Simulation summary

Task: estimate the ωB97M-V/C-PCM//B3LYP-D4 result for Si nitride Si-N scission by H3PO4 (Si(NH2)F2-N(SiH3)2 cluster, aqueous phase) (3 additional explicit H₂O, etchant at 1 mol L⁻¹, associative reaction path) (remark: this method missed its lab check).
Answer: Gibbs energy of the first intermediate relative to the separated reactants (adduct, 25 °C) 24.1 kJ/mol